Simulation summary

r²SCAN predicts that TcFe8 (Fmmm) has an energy of formation of 0.02 eV per atom.
r2SCAN+rVV10 predicts that ZrZnCuTe3 (C2/m) has an energy of formation of -0.54 eV per atom.
r²SCAN predicts that LiTmW2O8 (P2/c) (no spin) has an energy of formation of -2.77 eV per atom.
r²SCAN gives VZrSi (I4/mmm) an energy of formation of -0.80 eV per atom.
GGA-PBEsol predicts that Ir3ZrMg2 (Cmmm) has an energy of formation of -0.58 eV per atom.
r²SCAN predicts that Sc8RuV7O32 (C2) has an energy of formation of -2.98 eV per atom.
r²SCAN predicts that ZnPt5Fe4 (P4/mmm) has an energy of formation of -0.40 eV per atom.
r2SCAN+rVV10 gives BiCe2Te (P4/mmm) an energy of formation of -1.43 eV per atom.
r2SCAN+rVV10 gives Hf4CaSe8 (R-3m) an energy of formation of -1.63 eV per atom.
r2SCAN+rVV10 gives PtBa (P63/mmc) an energy of formation of -0.86 eV per atom.
r²SCAN gives Cd4TeS3 (R3m) an energy of formation of -0.71 eV per atom.
r²SCAN gives Zn2Ag13 (P-1) an energy of formation of 0.03 eV per atom.